Computed values

## ZrAuTl in F-43m
r2SCAN meta-GGA results
bulk modulus K: 114 GPa

## orthorhombic CoErGe in Pnma
r2SCAN meta-GGA results
bulk modulus K: 101 GPa

## Sc4ZrV2Fe8 in I41/a
r2SCAN meta-GGA results
bulk modulus K: 108 GPa

## tetragonal Si<sub>8</sub>TcW<sub>3</sub> in P4/mmm
r2SCAN meta-GGA results
bulk modulus K: 232 GPa

## monoclinic N<sub>2</sub>O<sub>3</sub>Zr<sub>8</sub> in C2/m
r2SCAN meta-GGA results
bulk modulus K: 183 GPa

## rhombohedral Li<sub>7</sub>Mn<sub>9</sub>O<sub>32</sub>Rh<sub>7</sub> in R3m
r2SCAN+U results
bulk modulus K: 131 GPa

## tetragonal Mo<sub>7</sub>NbSi<sub>16</sub> in P4/mmm
r2SCAN meta-GGA results
bulk modulus K: 214 GPa

## monoclinic FeIn<sub>2</sub>MnO<sub>6</sub> in Pc
r2SCAN meta-GGA results
bulk modulus K: 169 GPa